{"compound": "gas-phase reaction AlCl2(OiPr) → AlHCl2 + Me2CO", "method": "transition-state theory on ωB97M(2)//PBE0-D3(BJ)", "remark": "not checked against measurements; the saddle lies below the separated products", "log10 of the high-pressure-limit unimolecular rate constant k∞ in s⁻¹ at 200 °C": -0.6, "log10 of the high-pressure-limit unimolecular rate constant k∞ in s⁻¹ at 300 °C": 1.9, "log10 of the high-pressure-limit unimolecular rate constant k∞ in s⁻¹ at 400 °C": 3.6}
{"compound": "F_O in a-Ga₂O₃", "system": "on a threefold O site with Ga neighbors at 1.82, 1.91 and 1.95 Å in the pristine host, Fermi energy at the conduction band edge, with respect to ½F₂ and ½O₂", "method": "HSE06 (relaxed in HSE06)", "remark": "a learned potential made the glass; not checked against measurements; one site in one model", "energy of formation for charge state +1 [eV]": -0.11}